Computed values

r2SCAN+D3(BJ) gives a sheet of PtTiSe₂Te₂ (space group Pm) (2 layers) (remark: doubtful) an E_vac − E_F of 4.4 eV.